Calculated properties

When an Au(i) center in sapphire (Al2O3) (charge 0, spin 1/2, about C1 symmetry, nucleus: Au with 3 O at 2.13 to 2.23 Å and 4 Al at 2.28 to 2.41 Å, part of the defect and with the most spin) is calculated with DD-PBE0 on HSE06 geometries (remark: this charge is never the stable one), the spin-up minus spin-down electron count in the atom's Voronoi cell is 0.241 electrons.